Simulation summary

At the HSE06 level, a Si dopant on a Zr site adjacent to a Ti dopant on a Zr site in baddeleyite (zirconium(IV) oxide) (charge -1, spin 1/2, about C1 symmetry, nucleus: Si with 4 O at 1.64 to 1.71 Å and 1 Ti at 2.84 Å, part of the defect, 2.84 Å from the atom with the most spin) shows a N↑ − N↓ in the atom's Voronoi cell of 0.001 electrons and a s-orbital spin population in the atom's PAW sphere of 0.001 electrons.

At the HSE06 level, a Co dopant on a Ti site in anatase titanium(IV) oxide in I4_1/amd (charge +1, spin 1, about Cs symmetry, nucleus: Ti with 6 O at 1.94 to 2.00 Å, 3.01 Å from the atom with the most spin) (remark: a lower, rearranged state exists) shows a N↑ − N↓ in the atom's Voronoi cell of 0.002 electrons, a s-orbital spin population in the atom's PAW sphere of 0.001 electrons, a local p-channel spin population (PAW-sphere projection) of 0.001 electrons and an integrated d spin density inside the atomic PAW sphere of 0.001 electrons.

According to HSE06, Au on a lattice site adjacent to an interstitial Fe atom in diamond cubic elemental silicon (charge 0, spin 3/2, about Cs symmetry, nucleus: Fe with 9 Si at 2.40 to 2.91 Å and 1 Au at 2.56 Å, part of the defect and with the most spin) has a N↑ − N↓ in the atom's Voronoi cell of 2.916 electrons, a s-orbital spin population in the atom's PAW sphere of 0.025 electrons, a local p-channel spin population (PAW-sphere projection) of 0.017 electrons and an integrated d spin density inside the atomic PAW sphere of 2.839 electrons.

At the HSE06 level, a Si antisite on the N site adjacent to a Ti dopant on a Si site in β-trisilicon tetranitride (charge +3, spin 1, on the N site with 3 Si at a mean 1.74 Å, about Cs symmetry, nucleus: Si with 4 N at 1.70 to 1.79 Å, 3.13 Å from the atom with the most spin, mean of 2 alike) shows a N↑ − N↓ in the atom's Voronoi cell of 0.004 electrons and an integrated d spin density inside the atomic PAW sphere of 0.001 electrons.

According to DD-PBE0 on HSE06 geometries, a S dopant on a Si site in zinc blende SiGe in F-43m (an ordered alloy, charge +1, spin 1/2, about Td symmetry, nucleus: Ge with 4 Si at 2.40 to 2.41 Å, 3.83 Å from the atom with the most spin, mean of 12 alike) has a N↑ − N↓ in the atom's Voronoi cell of 0.010 electrons.

According to r²SCAN on HSE06 geometries, Os on a lattice site in cubic diamond (carbon) (charge +1, spin 1/2, about D2d symmetry, nucleus: Os with 12 C at 1.83 to 2.59 Å, part of the defect and with the most spin) (remark: another electronic state than HSE06's) has a N↑ − N↓ in the atom's Voronoi cell of 0.688 electrons.

According to PBEsol on HSE06 geometries, a Zr dopant on a Si site adjacent to an interstitial F atom in quartz (silicon(IV) oxide) in P3_221 (charge 0, spin 1/2, about C1 symmetry, nucleus: Zr with 4 O at 1.91 to 2.16 Å and 1 F at 2.07 Å, part of the defect, 2.16 Å from the atom with the most spin) has a N↑ − N↓ in the atom's Voronoi cell of -0.006 electrons.

According to r²SCAN on HSE06 geometries, a W dopant on a Si site in 3C-carborundum (3C polytype, charge +1, spin 1/2, about D2d symmetry, nucleus: Si with 4 C at 1.88 to 1.89 Å, 5.34 Å from the atom with the most spin, mean of 8 alike) has a N↑ − N↓ in the atom's Voronoi cell of 0.001 electrons.

At the r²SCAN on HSE06 geometries level, Mn on Y's site in cubic Y2O3 in Ia-3 (charge -1, spin 5/2, on the Y site with 6 O at a mean 2.28 Å, about S6 symmetry, nucleus: Mn with 6 O at 2.30 Å, part of the defect and with the most spin) shows a N↑ − N↓ in the atom's Voronoi cell of 4.675 electrons.

At the DD-PBE0 on HSE06 geometries level, interstitial Rh in alpha-Al2O3 in R-3c (charge +1, spin 1, about S6 symmetry, nucleus: Rh with 6 O at 2.15 Å and 2 Al at 2.24 Å, part of the defect and with the most spin) shows a N↑ − N↓ in the atom's Voronoi cell of 1.536 electrons.

According to HSE06, Ir on Hf's site in monoclinic HfO2 in P21/c (charge 0, spin 1/2, about C1 symmetry, nucleus: Ir with 6 O at 1.94 to 2.13 Å, part of the defect and with the most spin) has a N↑ − N↓ in the atom's Voronoi cell of 0.749 electrons, a s-orbital spin population in the atom's PAW sphere of 0.055 electrons, a local p-channel spin population (PAW-sphere projection) of 0.006 electrons, an integrated d spin density inside the atomic PAW sphere of 0.737 electrons and a Nf↑ − Nf↓ in the atom's PAW sphere of 0.001 electrons.

According to r²SCAN on HSE06 geometries, Ga on a lattice site adjacent to a lattice vacancy in diamond-cubic germanium in Fd-3m (at the measured lattice, charge -2, spin 1/2, about Cs symmetry, nucleus: Ge with 4 Ge at 2.45 Å, 4.29 Å from the atom with the most spin, mean of 2 alike) (remark: probably depends on the cell's size; sensitive to the k-mesh) has a N↑ − N↓ in the atom's Voronoi cell of 0.018 electrons.

According to r²SCAN on HSE06 geometries, a B dopant on a Ga site adjacent to a Ga antisite on the As site in zinc blende gallium monoarsenide in F-43m (charge -1, spin 1/2, about Cs symmetry, nucleus: Ga with 1 B at 2.12 Å and 3 Ga at 2.43 to 2.54 Å, part of the defect and with the most spin) has a N↑ − N↓ in the atom's Voronoi cell of 0.208 electrons.

According to r²SCAN on HSE06 geometries, a N dopant on an O site adjacent to a Ti dopant on a Hf site in HfZrO4 (hafnium zirconate) in Pc (polar orthorhombic phase, Hf and Zr in alternate (001) planes, charge 0, spin 1/2, on the O site with 2 Hf and 1 Zr at a mean 2.11 Å, about C1 symmetry, nucleus: Hf with 6 O at 2.03 to 2.27 Å and 1 N at 2.26 Å, 2.26 Å from the atom with the most spin) (remark: this charge is never the stable one) has a N↑ − N↓ in the atom's Voronoi cell of -0.007 electrons.

According to PBEsol on HSE06 geometries, C on N's site next to P on Si's site in Si2N2O in Cmc21 (charge -1, spin 1/2, about C1 symmetry, nucleus: Si with 1 O at 1.63 Å and 3 N at 1.73 to 1.75 Å, 2.99 Å from the atom with the most spin) (remark: this charge is never the stable one) has a N↑ − N↓ in the atom's Voronoi cell of 0.009 electrons.

At the r²SCAN on HSE06 geometries level, a Ni dopant on a Mg site in periclase (magnesium monoxide) (charge -1, spin 1/2, about D2h symmetry, nucleus: Ni with 6 O at 2.15 to 2.26 Å, part of the defect and with the most spin) shows a N↑ − N↓ in the atom's Voronoi cell of 0.932 electrons.

According to PBEsol on HSE06 geometries, a Cd dopant on a Sn site in rutile tin(IV) oxide in P4_2/mnm (charge -1, spin 1/2, about C2h symmetry, nucleus: Sn with 6 O at 1.98 to 2.08 Å, 3.89 Å from the atom with the most spin, mean of 2 alike) has a N↑ − N↓ in the atom's Voronoi cell of 0.000 electrons.

At the PBEsol on HSE06 geometries level, Hg on Ga's site in wurtzite GaN in P63mc (charge 0, spin 1/2, about Cs symmetry, nucleus: Hg with 4 N at 2.17 to 2.32 Å, part of the defect, 2.32 Å from the atom with the most spin) shows a N↑ − N↓ in the atom's Voronoi cell of 0.068 electrons.

At the HSE06 level, a Cu dopant on a La site in hexagonal lanthanum sesquioxide in P-3m1 (charge +1, spin 1/2, about C1 symmetry, nucleus: La with 7 O at 2.33 to 2.81 Å, 2.81 Å from the atom with the most spin) (remark: a lower, rearranged state exists) shows a N↑ − N↓ in the atom's Voronoi cell of -0.004 electrons and an integrated d spin density inside the atomic PAW sphere of -0.002 electrons.

According to r²SCAN on HSE06 geometries, Y on Al's site next to Zr on Al's site in wurtzite AlN in P63mc (charge -1, spin 1, about Cs symmetry, nucleus: Al with 4 N at 1.83 to 1.90 Å, 3.2 Å from the atom with the most spin, mean of 2 alike) (remark: sensitive to the k-mesh) has a N↑ − N↓ in the atom's Voronoi cell of 0.013 electrons.

According to r²SCAN on HSE06 geometries, a S dopant on a P site adjacent to a S dopant on a P site in zinc blende gallium monophosphide in F-43m (charge +1, spin 1/2, about C2v symmetry, nucleus: P with 4 Ga at 2.35 to 2.36 Å, 9.75 Å from the atom with the most spin, mean of 2 alike) (remark: this charge is never the stable one) has a N↑ − N↓ in the atom's Voronoi cell of 0.007 electrons.